## PtAuPbBi (P3m1)
DFT-r2SCAN results
resistivity at 300 K of a square wire 8 nm wide in r2SCAN: 27.1 μΩ cm

## D022 Al3Zr
DFT-r2SCAN results
resistivity at 300 K of a square wire 8 nm wide in r2SCAN: 28.5 μΩ cm

## InZnCuLu (No. 216)
DFT-r2SCAN results
resistivity at 300 K of a square wire 8 nm wide in r2SCAN: 20.6 μΩ cm

## Ni2La2I (No. 40)
DFT-r2SCAN results
resistivity at 300 K of a square wire 8 nm wide in r2SCAN: 114.5 μΩ cm